HSEsol gives Bi2 O6 Te1 (P2_12_12_1, orthorhombic) an energy of formation of -1.18 eV/atom. r²SCAN gives Be1 Rb2 S4 Si1 (C2/c, monoclinic) a shear modulus of 19 GPa and a Young's modulus of 48 GPa. HSE predicts that Al2 Ca1 O4 (P2_1/m, monoclinic) has a net moment of 0.00 μB/atom. r²SCAN predicts that Ba3 F12 Y2 (P4/mbm, tetragonal) has a volume of 15.7 Å³/atom. r²SCAN gives Cu1 Ga1 Ge1 Ti1 (Pmmm, orthorhombic) a shear modulus of 57 GPa and a Young's modulus of 149 GPa. r²SCAN+rVV10 predicts that In1 Te3 Th4 (Im-3m, cubic) has a density of 10.32 g/cm³, an energy above competing phases of 98 meV/atom, a cohesive energy of 5.36 eV/atom and a states at Fermi level of 0.63 per eV per atom. the study of a defect (r²SCAN+rVV10, against HSE06's band edges) gives a Te-site vacancy in Al2 Ge1 Te2 (P-3m1, trigonal) a defect's formation energy in mid-gap, under the growth that favours it of 2.17 eV. r²SCAN gives a neutral Se-site vacancy in Ba1 Pd1 Se1 (P2_13, cubic) (Se-rich conditions) a defect formation energy of 2.84 eV.